Simulation summary

1. Hf3Zn2In, (101) film, about 12 Å thick ({301} on the underlying tetragonal axes), with Cu for the outermost Zn: DFT-PBEsol density of states within about 0.2 eV of the Fermi energy 1.004 states/eV per atom
2. Sr2MgZnBi4 [I-4m2], (100) surface, 4.5 Å film: DFT-r2SCAN specific surface energy 0.44 J m-2
3. Pd<sub>2</sub>Au [No. 139], Cd-on-Au substitution, 1 of 9 replaced: PET-OMat-S (machine-learned potential) substitution energy -0.89 eV
4. gallium monoarsenide, Te-on-Ga substitution, 1 of 27 replaced: DFT-r2SCAN (remark: doubtful) substitution energy 3.72 eV
5. SrNiGe<sub>2</sub> [No. 166]: DFT-r2SCAN density of states within about 0.2 eV of the Fermi energy 0.309 states/eV per atom, Fermi velocity averaged over the Fermi surface 6.944 10⁵ m/s
6. VCo<sub>7</sub> [No. 225], neutral vanadium monovacancy, calculated in a cell of 32 atoms: DFT-r2SCAN (remark: doubtful) density of states within about 0.4 eV of the Fermi energy 0.783 states/eV per atom, DOS spin polarization near E<sub>F</sub> -65.16 %, net magnetic moment of the simulation cell (spin only) 42.91 μB, maximum local spin moment 2.049 μB
7. BiSbTe<sub>2</sub>O<sub>7</sub> [No. 5]: MVS m<sub>e</sub>* 0.77 mₑ
8. CsAgO [I4/mmm], Ni substituting for Ag, 1 in 12: DFT-r2SCAN net magnetic moment of the simulation cell (spin only) 1 μB, maximum local spin moment 0.868 μB
9. ordered In<sub>0.25</sub>Ga<sub>0.375</sub>Al<sub>0.375</sub>Sb [No. 1], neutral O interstitial defect, 32-atom supercell, elemental reference states: r2SCAN+D3(BJ)-ATM E<sub>form</sub> -2.31 eV
10. WSnS<sub>3</sub>Se(110) slab [No. 44], 5.1 Å slab: DFT-PBEsol E<sub>vac</sub> − E<sub>F</sub> 5.08 eV
11. Co2NiAl [R3m], (11-20) surface, 5.1 Å film: DFT-PBEsol net magnetic moment μ 0.79 μB/atom
12. Li<sub>2</sub>AgBiCl<sub>6</sub> [No. 146], neutral Li interstitial, 30-atom supercell, elemental reference states: DFT (LDA) (remark: doubtful: it includes the strain energy of another functional's geometry) E<sub>form</sub> -1.02 eV
13. LiMnCl<sub>3</sub> [No. 148]: r2SCAN+rVV10 c<sub>44</sub> 15.04 GPa, maximum zone-centre vibrational frequency of the computational cell 280.6 cm⁻¹, maximum local spin moment 4.548 μB, atomic orbital magnetic moment (most magnetic element) 0.001 μB, VRH Poisson's ratio 0.305, speed of sound (longitudinal, polycrystalline) 4.635 km/s
14. Nb<sub>3</sub>S<sub>4</sub> [No. 176], Al-on-Nb substitution, 1 of 12 replaced: PET-OMAD-S (machine-learned potential) substitution energy 1.42 eV
15. Rh2O3(II)-type gallia: HISS calculated electronic band gap 5.47 eV [experiment: Ga2O3 (β, C2/m): band gap = 4.6 eV]
16. GaAlAs2 [Cm], neutral As-on-Ga antisite, 40-atom cell, from the pure elements: DFT-PBEsol E<sub>form</sub> 0.37 eV